{"formula": "clean Si(001)-2×1", "case": "reaction B2H6(g) → BH3* + BH3* (dissociative adsorption; the two halves go to opposite ends of two neighbouring dimers) at whichever two nearby dimer atoms give the lowest path (bare Si and bare Si), 2.36 nm² cell", "xc": "RPBE//r2SCAN+rVV10", "remark": "not checked against measurements", "adsorption energy before reaction (negative if bound) [eV]": 0.14, "reaction energy (from the separated reactants to the product) [eV]": -0.55, "reaction energy (from the separated reactants to the product, at the best site found) [eV]": -0.76}